Within PBEsol ΔSCF on r²SCAN+rVV10 geometries, a C atom (in C9H24HfN3; bonded to 3 H and N; one of 3 alike) of the adsorbed product of the step Hf(NEtMe)4 → Hf(NEtMe)3* + NEtMe* on siloxane-bridged α-quartz SiO2(0001), bare (surface coverage 0.70 nm⁻²) (remark: not checked against measurements; the product may have lower forms) is found to have a C 1s binding-energy shift relative to gas-phase Hf(NEtMe)4 (C bonded to 3 H and N), averaged over 4 atoms of this kind of 0.28 eV.
Within r²SCAN ΔSCF, the Li-C pair (Li(i)–C(O)) in m-HfO2 (charge +1, on the O site with 4 Hf at 2.14 to 2.25 Å, atom: C with 1 O at 1.63 Å, 4 Hf at 2.13 to 2.33 Å and 1 Li at 2.26 Å, part of the defect) (remark: such values missed their lab check) is found to have a C 1s XPS chemical shift vs. interstitial C (q = +4) of -9.03 eV, a C 1s initial-state CLS vs. C_i (q = +4) of -7.82 eV and a core-hole screening contribution to the C 1s binding-energy shift with respect to the carbon interstitial with charge +4 of -1.21 eV.
A C atom (bonded to 3 H and Pt; one of 3 alike) of intact adsorbed Pt(MeCp)Me3 on amorphous Al2O3 surface at a coverage of 7.2 F atoms per nm² (surface coverage 0.90 nm⁻²) was studied in PBEsol ΔSCF on r²SCAN+rVV10 geometries (remark: not checked against measurements; one small patch, and a learned potential made the glass; the surface is metastable, as it has a lower form), where its core-level C 1s binding-energy shift (relative to C bonded to 3 H and Pt in gaseous Pt(MeCp)Me3) equals 0.69 eV.
A C atom (in C12H33N4Zr; bonded to 3 H and N; C-N 1.44 Å; one of 3 alike) of reacted Zr(NEtMe)4 (turned into C12H33N4Zr (with H from the slab, on O)) on β-Si3N4(0001) surface with 6.0 OH and 6.0 NH groups per nm² (surface coverage 0.67 nm⁻²) was studied in PBEsol ΔSCF on r²SCAN+rVV10 geometries (remark: not checked against measurements; the surface is metastable, as it has a lower form; other products may be lower), where its C 1s chemical shift relative to C bonded to 3 H and N in gaseous tetrakis(ethylmethylamido)zirconium, averaged over 4 such atoms equals -0.10 eV.